Computed values

Compound & Space group & Theory & Hole polaron effective mass [m_e] \\
\hline
Ca3CoScO6 & R-3c & r2SCAN+U & 7.1 \\
Zn$_2$GeSe$_4$ & I$\bar{4}$, tetragonal & DFT-r2SCAN & 0.68 \\
Ga1 Sc1 Se5 Sr2 & Cmc21 & r2SCAN+rVV10 and r2SCAN & 1.6 \\
Zn3InAlSe6 & R3 & r2SCAN+rVV10 and r2SCAN & 0.95 \\
Ca$_2$W$_3$O$_8$ & Cm, monoclinic & r2SCAN+U & 7.6 \\
ZnIn2Te2Se2 & P1 & r2SCAN+rVV10 and r2SCAN & 0.38 \\
Hf3GeO8 & I-42m & DFT-r2SCAN & 6.9 \\
CuInGa$_4$Se$_8$ & P$\bar{4}$2m, tetragonal & r2SCAN+rVV10 and r2SCAN & 1.5 \\
ZnScInS$_4$ & Imma, orthorhombic & DFT-r2SCAN & 0.98 \\
PbIn$_2$S$_4$ & Pnma, orthorhombic & DFT-r2SCAN & 2.3 \\
Cd5Te4S & R3m & r2SCAN+rVV10 and r2SCAN & 0.76 \\
AgInAl$_4$Te$_8$ & C2, monoclinic & r2SCAN+rVV10 and r2SCAN & 0.71 \\
Sr$_2$Pt$_3$O$_8$ & C2/m, monoclinic & DFT-r2SCAN & 8.2 \\
HfSnO$_4$ & I$\bar{4}$m2, tetragonal & DFT-r2SCAN & 9.7 \\
Al$_3$O$_3$N & Pnma, orthorhombic & DFT-r2SCAN & 5.0 \\
Ba$_2$Sr$_2$BiSbO & I4mm, tetragonal & r2SCAN+rVV10 and r2SCAN & 0.35 \\